DFT results

- Ba6Bi3As (P21/c): r2SCAN+rVV10 calculated minimum direct band gap with spin-orbit coupling 0.55 eV
- triclinic Hg2SSe2Tl2 (No. 2): r2SCAN+rVV10 calculated minimum direct band gap with spin-orbit coupling 1.00 eV
- monoclinic AsIrSb (No. 14): r2SCAN calculated minimum direct band gap with spin-orbit coupling 0.72 eV
- rhombohedral silver hexachloroplatinate (No. 148): r2SCAN+rVV10 calculated minimum direct band gap with spin-orbit coupling 1.77 eV
- monoclinic BiCl6Ir (No. 5): r2SCAN+rVV10 calculated minimum direct band gap with spin-orbit coupling 1.65 eV
- PbGeO3 (Pm-3m): r2SCAN calculated minimum direct band gap with spin-orbit coupling 1.91 eV
- monoclinic C3H14F2N2O13S2U2 (No. 4): r2SCAN+rVV10 calculated minimum direct band gap with spin-orbit coupling 2.28 eV
- monoclinic F6Sn2Zn (No. 12): r2SCAN+rVV10 calculated minimum direct band gap with spin-orbit coupling 3.80 eV
- monoclinic LiNa2PaSe4 (No. 10): r2SCAN+rVV10 calculated minimum direct band gap with spin-orbit coupling 1.22 eV
- monoclinic S6Sc2SnTl2 (No. 12): r2SCAN+rVV10 calculated minimum direct band gap with spin-orbit coupling 1.26 eV
- Bi6TiO8(PO4)2 (C2): r2SCAN calculated minimum direct band gap with spin-orbit coupling 3.06 eV
- orthorhombic AlCa3Sb3 (No. 64): r2SCAN+rVV10 calculated minimum direct band gap with spin-orbit coupling 0.52 eV; vs measured: AlCa3Sb3 (Pnma): band gap 0.65 eV
- monoclinic O13P2Pb8 (No. 12): r2SCAN+rVV10 calculated minimum direct band gap with spin-orbit coupling 2.49 eV
- trigonal AsO3Tl (No. 163): r2SCAN+rVV10 calculated minimum direct band gap with spin-orbit coupling 2.75 eV
- monoclinic GeORbS2Tl (No. 12): r2SCAN+rVV10 calculated minimum direct band gap with spin-orbit coupling 2.72 eV
- Rb2InNpO6 (Fm-3m): r2SCAN calculated minimum direct band gap with spin-orbit coupling 0.82 eV
- tetragonal B2Pb2S5 (No. 92): r2SCAN calculated minimum direct band gap with spin-orbit coupling 1.60 eV
- KHgScCl6 (P-31c): r2SCAN+rVV10 calculated minimum direct band gap with spin-orbit coupling 3.14 eV
- rhombohedral As2PbSe4 (No. 166): r2SCAN+rVV10 calculated minimum direct band gap with spin-orbit coupling 0.52 eV
- monoclinic BrH6N2Tl (No. 15): r2SCAN+rVV10 calculated minimum direct band gap with spin-orbit coupling 3.71 eV
- orthorhombic ordered BaTe0.2Se0.8 (No. 71): r2SCAN+rVV10 calculated minimum direct band gap with spin-orbit coupling 2.03 eV
- rhombohedral Cl6InRbTl2 (No. 148): r2SCAN+rVV10 calculated minimum direct band gap with spin-orbit coupling 4.06 eV
- trigonal BiCsO6Te (No. 149): r2SCAN calculated minimum direct band gap with spin-orbit coupling 2.24 eV
- monoclinic BiBrMgS2 (No. 12): r2SCAN calculated minimum direct band gap with spin-orbit coupling 2.16 eV